Simulation summary

| crystal | space group | case | functional | remark | quadrupole coupling constant C$_Q$(²⁷Al) [MHz] | N↑ − N↓ in the atom's Voronoi cell [electrons] |
|---|---|---|---|---|---|---|
| AlN | - | As$_{\mathrm{N}}$ defect, charge +3, spin 1/2, about C1 symmetry, nucleus: Al with 3 N at 1.83 to 1.84 Å and 1 As at 2.53 Å, 2.53 Å from the atom with the most spin | DD-PBE0 on HSE06 geometries | - | 22.8 | 0.068 |
| alpha-Al$_2$O$_3$ | - | La$_{\mathrm{Al}}$ defect, charge +2, spin 1, about C1 symmetry, nucleus: Al with 5 O at 1.78 to 2.01 Å, 2.25 Å from the atom with the most spin, mean of 2 alike | r2SCAN on HSE06 geometries | - | -7.81 | -0.004 |
| monoclinic HfO$_2$ | - | Al$_{\mathrm{Hf}}$–F$_{\mathrm{i}}$ pair, charge -1, spin 1/2, about C1 symmetry, nucleus: Al with 5 O at 1.83 to 2.13 Å, part of the defect, 3.58 Å from the atom with the most spin | r2SCAN on HSE06 geometries | this charge is never the stable one | 6.74 | 0.000 |
| α-quartz SiO$_2$ | No. 154 | Al$_{\mathrm{Si}}$–v$_{\mathrm{O}}$ pair, charge 0, spin 1/2, about C1 symmetry, nucleus: Al with 3 O at 1.67 to 1.69 Å, part of the defect, 3.09 Å from the atom with the most spin | PBEsol on HSE06 geometries | this charge is never the stable one | 25.3 | 0.158 |